First-principles data

When cleavage through a sheet of Pd on Mo sites in the (001) plane of MoSi2 (I4/mmm) (C11b structure, 2.44 Pd per nm² or 1 per 4 primitive cells of the plane, neutral cell, cut between atomic planes 1.33 Å apart, with Si outermost on both sides, with Pd in the crystal before cleaving) is calculated with r²SCAN, the Bader charge on Pd is -0.66 e, the closest Pd-Si contact is 2.623 Å and the dilation normal to the plane of the sheet is 0.01 Å.